Simulation summary

formula; space group; method; calculated electronic band gap [eV]
Pb7Ni8ZrI8O48; C2; HSE06; 2.01
potassium dimolybdate; P1̄; HSE06; 5.06